Q: What does HSE06 ΔSCF on r2SCAN+rVV10 geometries give for an S atom (bonded to 2 H, and to Ga of the surface) of intact adsorbed H2S on bare GaAs(110) (coverage 0.74 per nm²) (remark: not checked against measurements)?
A: The core-level S 2p3/2 binding-energy shift (relative to S bonded to 2 H in gaseous H2S) is -1.62 eV.

Task: estimate the PBEsol ΔSCF on r2SCAN+rVV10 geometries result for an S atom (bonded to H and C, and to Zr of the surface; donating an H bond to O) of intact adsorbed MeSH on clean m-ZrO$_2$($\bar{1}$11) (coverage = 0.75/nm2) (remark: not checked against measurements; at best metastable, as a reacted form is lower).
Answer: core-level S 2p3/2 binding-energy shift (relative to S bonded to H and C in gaseous MeSH) -0.95 eV

Q: What does PBEsol ΔSCF on r2SCAN+rVV10 geometries give for an S atom (bonded to H and C, and to Ga of the surface) of intact adsorbed EtSH on pristine GaN(10$\bar{1}$0) (coverage = 1.01/nm2) (remark: not checked against measurements; at best metastable, as a reacted form is lower)?
A: The core-level S 2p3/2 binding-energy shift (relative to S bonded to H and C in gaseous EtSH) is 0.15 eV.

Q: What does PBEsol ΔSCF on r2SCAN+rVV10 geometries give for an S atom (bonded to H and C, and to Cu of the surface) of intact adsorbed EtSH on pristine Cu$_2$O(111) (coverage = 0.81/nm2) (remark: not checked against measurements; another termination may be more stable; the surface is metastable, as it has a lower form; less sure, as electrons probably drifted into a level that the hole pulls down)?
A: The core-level S 2p3/2 binding-energy shift (relative to S bonded to H and C in gaseous EtSH) is 0.14 eV.

Q: What does r2SCAN ΔSCF on r2SCAN+rVV10 geometries give for an S atom (bonded to 2 O, and to 2 Ru of the surface) of intact adsorbed SO2 on Ru(0001), with a quarter layer of O in hcp hollows (2×2) (coverage 0.99 per nm²) (remark: not checked against measurements)?
A: The core-level S 2p3/2 binding-energy shift (relative to S bonded to 2 O in gaseous SO2, after adding the adsorbate-free surface's work function) is -4.66 eV, the initial-state part of the S 2p3/2 shift (relative to S bonded to 2 O in gaseous SO2, after adding the adsorbate-free surface's work function) is -0.25 eV and the final-state (screening) part of the S 2p3/2 shift (relative to S bonded to 2 O in gaseous SO2, after adding the adsorbate-free surface's work function) is -4.41 eV.

Q: What does HSE06 ΔSCF on r2SCAN+rVV10 geometries give for an S atom (in SH; bonded to H, and to 2 Ga of the surface) of reacted H2S (split into SH (on Ga) and H (on O)) on bare β-Ga2O3(010) (coverage 0.73 per nm²) (remark: not checked against measurements; the surface is metastable, as it has a lower form; other products may be lower)?
A: The core-level S 2p3/2 binding-energy shift (relative to S bonded to 2 H in gaseous H2S) is -1.20 eV.

Q: What does PBEsol ΔSCF on r2SCAN+rVV10 geometries give for an S atom (bonded to 4 Ta of the surface) of reacted H2S (split into S (on Ta) and 2 × H (on Ta)) on adsorbate-free Ta (110) facet (coverage = 0.81/nm2) (remark: not checked against measurements; other products may be lower)?
A: The core-level S 2p3/2 binding-energy shift (relative to S bonded to 2 H in gaseous H2S, after adding the adsorbate-free surface's work function) is -3.69 eV.

Q: What does RPBE ΔSCF on r2SCAN+rVV10 geometries give for an S atom (bonded to 2 C, and to Co of the surface) of intact adsorbed thiophene on adsorbate-free Co (0001) facet (coverage = 1.19/nm2) (remark: not checked against measurements; at best metastable, as a reacted form is lower)?
A: The core-level S 2p3/2 binding-energy shift (relative to S bonded to 2 C in gaseous thiophene, after adding the adsorbate-free surface's work function) is -1.49 eV.